DFT (r2SCAN) run on Na3MoO3F3 (R3) finished: wavenumber of the most intense Raman band = 919 cm-1, area percentage of the strongest Raman peak = 34, Raman scattering efficiency of the most intense mode = 60 ×10⁻⁹ per cm per sr, total Raman scattering efficiency S = 180 ×10⁻⁹ per cm per sr, average electronic dielectric constant = 2.44
DFT (r2SCAN) run on Mg2InTaO6 (R3) finished: wavenumber of the most intense Raman band = 280 cm-1, area percentage of the strongest Raman peak = 14, Raman scattering efficiency of the most intense mode = 42 ×10⁻⁹ per cm per sr, total Raman scattering efficiency S = 310 ×10⁻⁹ per cm per sr, average electronic dielectric constant = 3.96
r²SCAN+rVV10 and r²SCAN run on ZnIn2Te3S (P1) finished: wavenumber of the most intense Raman band = 126 cm-1, area percentage of the strongest Raman peak = 31, Raman scattering efficiency of the most intense mode = 7900 ×10⁻⁹ per cm per sr, total Raman scattering efficiency S = 25000 ×10⁻⁹ per cm per sr, average electronic dielectric constant = 8.08
DFT (r2SCAN) run on PdP2 (C2/c) finished: wavenumber of the most intense Raman band = 363 cm-1, area percentage of the strongest Raman peak = 41, Raman scattering efficiency of the most intense mode = 11000 ×10⁻⁹ per cm per sr, total Raman scattering efficiency S = 26000 ×10⁻⁹ per cm per sr, average electronic dielectric constant = 18.50
DFT (r2SCAN) run on Mg3Ta6O11 (P-3m1) finished: wavenumber of the most intense Raman band = 270 cm-1, area percentage of the strongest Raman peak = 52, Raman scattering efficiency of the most intense mode = 2900 ×10⁻⁹ per cm per sr, total Raman scattering efficiency S = 5500 ×10⁻⁹ per cm per sr, average electronic dielectric constant = 6.27
DFT (r2SCAN) run on chalcopyrite CuAlS2 (I-42d) finished: wavenumber of the most intense Raman band = 319 cm-1, area percentage of the strongest Raman peak = 48, Raman scattering efficiency of the most intense mode = 820 ×10⁻⁹ per cm per sr, total Raman scattering efficiency S = 1700 ×10⁻⁹ per cm per sr, average electronic dielectric constant = 6.00
r²SCAN+rVV10 and r²SCAN run on TeSe2 (P21) finished: wavenumber of the most intense Raman band = 221 cm-1, area percentage of the strongest Raman peak = 16, Raman scattering efficiency of the most intense mode = 26000 ×10⁻⁹ per cm per sr, total Raman scattering efficiency S = 160000 ×10⁻⁹ per cm per sr, average electronic dielectric constant = 11.41
r²SCAN+rVV10 and r²SCAN run on AgGaSnTe4 (I-4) finished: wavenumber of the most intense Raman band = 126 cm-1, area percentage of the strongest Raman peak = 31, Raman scattering efficiency of the most intense mode = 26000 ×10⁻⁹ per cm per sr, total Raman scattering efficiency S = 86000 ×10⁻⁹ per cm per sr, average electronic dielectric constant = 10.53
DFT (r2SCAN) run on LaScO2S (P4mm) finished: wavenumber of the most intense Raman band = 490 cm-1, area percentage of the strongest Raman peak = 26, Raman scattering efficiency of the most intense mode = 220 ×10⁻⁹ per cm per sr, total Raman scattering efficiency S = 850 ×10⁻⁹ per cm per sr, average electronic dielectric constant = 4.67
DFT (r2SCAN) run on Be2GeSiP4 (I-4) finished: wavenumber of the most intense Raman band = 341 cm-1, area percentage of the strongest Raman peak = 23, Raman scattering efficiency of the most intense mode = 1800 ×10⁻⁹ per cm per sr, total Raman scattering efficiency S = 7800 ×10⁻⁹ per cm per sr, average electronic dielectric constant = 9.15
r²SCAN+rVV10 and r²SCAN run on Sb3AsS6 (Pmc21) finished: wavenumber of the most intense Raman band = 59 cm-1, area percentage of the strongest Raman peak = 18, Raman scattering efficiency of the most intense mode = 25000 ×10⁻⁹ per cm per sr, total Raman scattering efficiency S = 140000 ×10⁻⁹ per cm per sr, average electronic dielectric constant = 11.48
DFT (r2SCAN) run on half-Heusler TiCoSb finished: wavenumber of the most intense Raman band = 261 cm-1, area percentage of the strongest Raman peak = 72, Raman scattering efficiency of the most intense mode = 7100 ×10⁻⁹ per cm per sr, total Raman scattering efficiency S = 9800 ×10⁻⁹ per cm per sr, average electronic dielectric constant = 18.44
DFT (r2SCAN) run on AlB2-type ZrB2 finished: wavenumber of the most intense Raman band = 775 cm-1
DFT (r2SCAN) run on TlCd(NO2)3 (R3) finished: wavenumber of the most intense Raman band = 116 cm-1, area percentage of the strongest Raman peak = 22, Raman scattering efficiency of the most intense mode = 360 ×10⁻⁹ per cm per sr, total Raman scattering efficiency S = 1600 ×10⁻⁹ per cm per sr, average electronic dielectric constant = 3.29
DFT (r2SCAN) run on corundum-type Ga2O3 finished: wavenumber of the most intense Raman band = 286 cm-1, area percentage of the strongest Raman peak = 27, Raman scattering efficiency of the most intense mode = 11 ×10⁻⁹ per cm per sr, total Raman scattering efficiency S = 40 ×10⁻⁹ per cm per sr, average electronic dielectric constant = 4.01 [observed: electronic permittivity = 3.69 (α, corundum)]
DFT (r2SCAN) run on BaBeSiO4 (Cm) finished: wavenumber of the most intense Raman band = 977 cm-1, area percentage of the strongest Raman peak = 17, Raman scattering efficiency of the most intense mode = 14 ×10⁻⁹ per cm per sr, total Raman scattering efficiency S = 82 ×10⁻⁹ per cm per sr, average electronic dielectric constant = 2.82
DFT (r2SCAN) run on SrSbF5 (Pbcm) finished: wavenumber of the most intense Raman band = 522 cm-1, area percentage of the strongest Raman peak = 42, Raman scattering efficiency of the most intense mode = 50 ×10⁻⁹ per cm per sr, total Raman scattering efficiency S = 120 ×10⁻⁹ per cm per sr, average electronic dielectric constant = 2.50
DFT (r2SCAN) run on TiSnO4 (I-4m2) finished: wavenumber of the most intense Raman band = 100 cm-1, area percentage of the strongest Raman peak = 68, Raman scattering efficiency of the most intense mode = 2500 ×10⁻⁹ per cm per sr, total Raman scattering efficiency S = 3700 ×10⁻⁹ per cm per sr, average electronic dielectric constant = 4.83
DFT (r2SCAN) run on AgAlGeS4 (I-4) finished: wavenumber of the most intense Raman band = 294 cm-1, area percentage of the strongest Raman peak = 34, Raman scattering efficiency of the most intense mode = 1100 ×10⁻⁹ per cm per sr, total Raman scattering efficiency S = 3100 ×10⁻⁹ per cm per sr, average electronic dielectric constant = 5.28
DFT (r2SCAN) run on SrMgH4 (Cmc21) finished: wavenumber of the most intense Raman band = 1367 cm-1, area percentage of the strongest Raman peak = 13, Raman scattering efficiency of the most intense mode = 44 ×10⁻⁹ per cm per sr, total Raman scattering efficiency S = 330 ×10⁻⁹ per cm per sr, average electronic dielectric constant = 3.80
DFT (r2SCAN) run on jadeite (NaAlSi2O6) finished: wavenumber of the most intense Raman band = 698 cm-1, area percentage of the strongest Raman peak = 25, Raman scattering efficiency of the most intense mode = 16 ×10⁻⁹ per cm per sr, total Raman scattering efficiency S = 66 ×10⁻⁹ per cm per sr, average electronic dielectric constant = 2.73
DFT (r2SCAN) run on P4ON6 (Pnnm) finished: wavenumber of the most intense Raman band = 555 cm-1, area percentage of the strongest Raman peak = 31, Raman scattering efficiency of the most intense mode = 88 ×10⁻⁹ per cm per sr, total Raman scattering efficiency S = 280 ×10⁻⁹ per cm per sr, average electronic dielectric constant = 3.38
r²SCAN+rVV10 and r²SCAN run on ZnIn2Se2S2 (C2) finished: wavenumber of the most intense Raman band = 169 cm-1, area percentage of the strongest Raman peak = 44, Raman scattering efficiency of the most intense mode = 2700 ×10⁻⁹ per cm per sr, total Raman scattering efficiency S = 6200 ×10⁻⁹ per cm per sr, average electronic dielectric constant = 6.24
DFT (r2SCAN) run on Y2CrO6 (I-42m) finished: wavenumber of the most intense Raman band = 961 cm-1, area percentage of the strongest Raman peak = 46, Raman scattering efficiency of the most intense mode = 720 ×10⁻⁹ per cm per sr, total Raman scattering efficiency S = 1600 ×10⁻⁹ per cm per sr, average electronic dielectric constant = 4.05
DFT (r2SCAN) run on alpha-BaHf(PO4)2 finished: wavenumber of the most intense Raman band = 341 cm-1, area percentage of the strongest Raman peak = 17, Raman scattering efficiency of the most intense mode = 36 ×10⁻⁹ per cm per sr, total Raman scattering efficiency S = 210 ×10⁻⁹ per cm per sr, average electronic dielectric constant = 2.83
r²SCAN+rVV10 and r²SCAN run on CdInPSe (R3m) finished: wavenumber of the most intense Raman band = 307 cm-1, area percentage of the strongest Raman peak = 54, Raman scattering efficiency of the most intense mode = 660 ×10⁻⁹ per cm per sr, total Raman scattering efficiency S = 1200 ×10⁻⁹ per cm per sr, average electronic dielectric constant = 8.17
DFT (r2SCAN) run on ferroelectric RDP (RbH2PO4) finished: wavenumber of the most intense Raman band = 2469 cm-1, area percentage of the strongest Raman peak = 24, Raman scattering efficiency of the most intense mode = 42 ×10⁻⁹ per cm per sr, total Raman scattering efficiency S = 180 ×10⁻⁹ per cm per sr, average electronic dielectric constant = 2.24
DFT (r2SCAN) run on luzonite Ga3AlAs4 (P-43m) finished: wavenumber of the most intense Raman band = 257 cm-1, area percentage of the strongest Raman peak = 71, Raman scattering efficiency of the most intense mode = 2300 ×10⁻⁹ per cm per sr, total Raman scattering efficiency S = 3300 ×10⁻⁹ per cm per sr, average electronic dielectric constant = 10.61
DFT (r2SCAN) run on olivine-type Mg2SiSe4 finished: wavenumber of the most intense Raman band = 225 cm-1, area percentage of the strongest Raman peak = 29, Raman scattering efficiency of the most intense mode = 490 ×10⁻⁹ per cm per sr, total Raman scattering efficiency S = 1700 ×10⁻⁹ per cm per sr, average electronic dielectric constant = 5.48
DFT (r2SCAN) run on CuInGeS4 (I-4) finished: wavenumber of the most intense Raman band = 295 cm-1, area percentage of the strongest Raman peak = 47, Raman scattering efficiency of the most intense mode = 5400 ×10⁻⁹ per cm per sr, total Raman scattering efficiency S = 12000 ×10⁻⁹ per cm per sr, average electronic dielectric constant = 6.66
DFT (r2SCAN) run on rhombohedral BaBiO3 (R-3) finished: wavenumber of the most intense Raman band = 517 cm-1, area percentage of the strongest Raman peak = 91, Raman scattering efficiency of the most intense mode = 520000 ×10⁻⁹ per cm per sr, total Raman scattering efficiency S = 570000 ×10⁻⁹ per cm per sr, average electronic dielectric constant = 8.40 [observed: BaBiO3 (C2/m): electronic permittivity = 5.7]
DFT (r2SCAN) run on SrP8N14 (Cmcm) finished: wavenumber of the most intense Raman band = 266 cm-1, area percentage of the strongest Raman peak = 15, Raman scattering efficiency of the most intense mode = 58 ×10⁻⁹ per cm per sr, total Raman scattering efficiency S = 380 ×10⁻⁹ per cm per sr, average electronic dielectric constant = 3.89